| formula | space group | system | functional | remark | result |
|---|---|---|---|---|---|
| Ru | P63/mmc | C-P pair (interstitial C and P on Ru's site), 96-site supercell, 1.71 Å apart, sharing no host neighbours, C beside 3 Ru | RPBE on rescaled r²SCAN geometries | not checked against measurements; the interaction reaches far, so further shells and periodic images may matter | E_b (positive if bound) 0.225 eV |
| Cu | Fm-3m | Co-Mn pair (Co on Cu's site and Mn on Cu's site), 108-site supercell | r2SCAN | this method missed its lab check on indium's pairs in Cu and Ag; a lower filling of the d orbitals may be missing | E_b of the most stable configuration found (E_b > 0 for attraction) 0.046 eV |
| cubic molybdenum | #229 | F-N complex (off-center substitutional F at the Mo site, interstitial N), 108 atoms in the defect-free supercell | RPBE on rescaled r²SCAN geometries | not checked against measurements; may include binding to the vacancy beside F; the interaction reaches far, so further shells and periodic images may matter | E_b of the most stable configuration found (E_b > 0 for attraction) 1.722 eV |